Simulation summary

Si3N4 on polar GaN surfaces, interstitial H (charge -1; 4.6 Å into the GaN from the interface at the N face (000-1) of GaN; nearest its centre are H at 0.0 Å, Ga at 1.8 Å and Ga at 1.9 Å) in a stack / PBEsol on HSE06 geometries (remark: atoms' shifts narrowly missed their lab check; one small model of the interface) / initial-state Ga 2p binding-energy shift caused by the defect (mean over 3 atoms 2.7 Å from the defect's centre) -0.34 eV / initial-state Ga 2p binding-energy shift caused by the defect (mean over 3 atoms 3.7 Å from the defect's centre) -0.43 eV / initial-state N 1s binding-energy shift caused by the defect (one atom 3.8 Å from the defect's centre) -0.41 eV
all-amorphous Al2O3-on-InGa3Zn2O8 stack, interstitial O (charge 0; 6.4 Å into the amorphous InGa3Zn2O8 from the interface; nearest its centre are O at 0.0 Å, Ga at 1.9 Å and Zn at 2.0 Å) in a stack / PBEsol on HSE06 geometries (remark: atoms' shifts narrowly missed their lab check; one small model of the interface; includes a wider rearrangement of the stack; atoms move off their sites) / initial-state Ga 2p binding-energy shift caused by the defect (one atom 1.9 Å from the defect's centre) -0.03 eV / initial-state Zn 2p binding-energy shift caused by the defect (one atom 2.0 Å from the defect's centre) -0.07 eV / initial-state In 3d binding-energy shift caused by the defect (one atom 2.2 Å from the defect's centre) 0.10 eV / initial-state In 3d binding-energy shift caused by the defect (one atom 2.4 Å from the defect's centre) -0.02 eV / initial-state O 1s binding-energy shift caused by the defect (one atom 2.7 Å from the defect's centre, the lower in value of 2 sorts there) -0.09 eV / initial-state O 1s binding-energy shift caused by the defect (one atom 2.7 Å from the defect's centre, the higher in value of 2 sorts there) 0.11 eV
all-amorphous HfO2-on-InGaZn4O7 stack, O vacancy with added N (charge -1; 0.9 Å into the amorphous InGaZn4O7 from the interface; nearest its centre are N at 0.0 Å, Ga at 1.9 Å and Zn at 2.0 Å) in a stack / PBEsol on HSE06 geometries (remark: atoms' shifts narrowly missed their lab check; one small model of the interface) / initial-state Ga 2p binding-energy shift caused by the defect (one atom 1.9 Å from the defect's centre) -0.22 eV / initial-state Zn 2p binding-energy shift caused by the defect (mean over 2 atoms 2.0 Å from the defect's centre) -0.16 eV / initial-state Hf 4f binding-energy shift caused by the defect (one atom 2.1 Å from the defect's centre) -0.31 eV / initial-state O 1s binding-energy shift caused by the defect (one atom 2.8 Å from the defect's centre) -0.43 eV / initial-state O 1s binding-energy shift caused by the defect (mean over 2 atoms 3.0 Å from the defect's centre, the lower in value of 2 sorts there) -0.23 eV / initial-state O 1s binding-energy shift caused by the defect (one atom 3.0 Å from the defect's centre, the higher in value of 2 sorts there) -0.17 eV